Calculated properties

1. HfCuSi2 (111) surface (space group P4/nmm, No. 129): r²SCAN+rVV10 work function 4.52 eV
2. Ni2Se (010) surface (space group Cmcm, No. 63): DFT (r2SCAN) work function 4.83 eV